DFT results

According to r2SCAN+rVV10, tetragonal AgFe$_2$GaTe$_4$ (space group I$\bar{4}$2m) has an electron occupation of the 4p subshell per gallium atom of 1.9, an electron occupation of the 5s subshell per tellurium atom of 1.7, an occupied Te 5s band center relative to the valence band maximum of -11.60 eV, an electron occupation of the 5p subshell per tellurium atom of 4.6 and an occupied Te 5p band center relative to the valence band maximum of -3.05 eV. At the DFT (r2SCAN) level, monoclinic PdZr$_2$S$_4$ (space group Cm) shows a single-crystal elastic constant C44 of 45.3 GPa, a single-crystal elastic constant C55 of 34.1 GPa, a single-crystal elastic constant C66 of 17.5 GPa, a single-crystal elastic constant C15 of 2.9 GPa, a single-crystal elastic constant C25 of -4.6 GPa and a single-crystal elastic constant C35 of -25.1 GPa. At the DFT (r2SCAN) level, tetragonal Zr$_2$Ni$_2$Pd$_2$InAl (space group P$\bar{4}$m2) shows a single-crystal elastic constant C11 of 222 GPa, a single-crystal elastic constant C12 of 114 GPa, a single-crystal elastic constant C13 of 137 GPa, a single-crystal elastic constant C33 of 194 GPa and a single-crystal elastic constant C66 of 31.5 GPa. At the DFT (r2SCAN) level, cubic Mg$_{13}$Ga$_{16}$ (space group I$\bar{4}$3m) shows an average QTAIM atomic volume of Mg of 7.6 Å3 and an average QTAIM atomic volume of Ga of 28.1 Å3. According to r2SCAN+rVV10, BaCuCrTe3 (space group Cmcm) has an electron occupation of the 5p subshell per barium atom of 6.0, a normalized first moment of the occupied Ba 5p projected density of states about E$_F$ of -13.72 eV, an electron occupation of the 3d subshell per copper atom of 9.8, a normalized first moment of the occupied Cu 3d projected density of states about E$_F$ of -2.48 eV, an electron occupation of the 3d subshell per chromium atom of 4.8 and a normalized first moment of the occupied Cr 3d projected density of states about E$_F$ of -2.27 eV. At the r2SCAN+rVV10 level, AgIrBr6 (space group C2/m) shows an electron occupation of the 4d subshell per silver atom of 9.6, a normalized first moment of the occupied Ag 4d projected density of states about E$_F$ of -3.85 eV, an electron occupation of the 5d subshell per iridium atom of 7.5, a normalized first moment of the occupied Ir 5d projected density of states about E$_F$ of -2.59 eV, an electron occupation of the 4p subshell per bromine atom of 5.2 and a normalized first moment of the occupied Br 4p projected density of states about E$_F$ of -2.58 eV. At the r2SCAN+rVV10 level, C17H20Br2O (space group P21) shows an energy above the convex hull of 120 meV per atom, an atomisation energy per atom of 4.72 eV per atom and a density of 1.72 g/cm³. According to DFT (r2SCAN), Zr4Sb3 (space group I-43d) has a mean atomic volume of 23.0 Å³/atom.